DFT results

TiNiP2 (space group P4/nmm) by DFT-HSE06 -> calculated E_g 0.0 eV
thallium copper fluoride (TlCuF3) (space group I4/mcm) by DFT-r2SCAN -> calculated E_g 1.6 eV